Calculated properties

HSE06 ΔSCF on r2SCAN+rVV10 geometries predicts that a surface Zn atom (bonded to 4 O; 1.8 Å below the adsorbate-free surface's top heavy atom) beside reacted AlMe2Cl (split into CH3AlCl (on O) and CH3 (on O)) on bare amorphous InGaZnO4 (coverage 0.86 per nm²) (remark: its lab check passed, but had no case like this; one small patch, and a learned potential made the glass; other products may be lower) has a ΔBE(Zn 2p3/2) vs. the substrate peak of 0.13 eV.